First-principles data

With DFT-PBEsol, we obtain for Mn on the Mo site in Mo1 N2 Ta1 [P-3m1] (1 in 9) a N(E) within ~0.4 eV of EF of 0.357 states/eV per atom, a spin polarization near EF of 4.75 %, a net spin magnetic moment per cell of 3.24 μ_B and a highest spin moment of any atom of 3.017 μ_B.